Simulation summary

compound & symmetry & theory & density [g/cm³] & energy above competing phases [meV/atom] \\
\hline
orthorhombic Fe$_{4}$O$_{5}$ & Cmcm & r²SCAN+U & 5.58 & 68 \\